crystal; system; method; remark; mean bond length from Co to the ligand's ring N [Å]; mean bond length from Co to water [Å]; number of hydrogen bonds donated to the outer waters; number of hydrogen bonds accepted from the outer waters
[Co(C3H4N2)(H2O)5]3+ (solvent: water); "octahedral, quintet, ligand bound by 1 ring N, protonated at ring N; ligand, in any protonation state: imidazole"; B3LYP-D4/C-PCM with 12 explicit outer waters; "a ligand is largely a radical, so the oxidation state is only formal; a species may have a lower form"; 2.152; 2.127; 11; 2